Simulation summary

Lu2CI2 (Ibam)
functional: r2SCAN+rVV10
mean atomic volume: 30.2 Å³ per atom